r2SCAN meta-GGA run on Ca3Cu2Al7 (space group R-3m) finished: formation energy = -0.36 eV per atom
r2SCAN meta-GGA run on TiGe2O6 (space group P42/mnm) finished: formation energy = -2.29 eV per atom
r2SCAN meta-GGA run on B2 LaMg finished: formation energy = -0.13 eV per atom; vs measured: formation enthalpy = -5.7 kcal/mol (298 K)
DFT (PBEsol) run on CrB-type niobium monoboride finished: formation energy = -0.84 eV per atom
r2SCAN meta-GGA run on CsHg2Tl9 (space group I41/amd) finished: formation energy = -0.07 eV per atom
r²SCANh run on Hg4BeSe5 (space group I-4) finished: formation energy = -0.41 eV per atom
r2SCAN meta-GGA run on YPtGa (space group Pnma) finished: formation energy = -1.20 eV per atom
r2SCAN meta-GGA run on Zr3WN6 (space group Cmc21) finished: formation energy = -1.42 eV per atom